First-principles data

| crystal | symmetry | case | method | cell volume per atom [Å3/atom] |
|---|---|---|---|---|
| Mg4NiRh | Cmmm, No. 65 | (010) plane strained biaxially by -3% | HSE06 | 16 |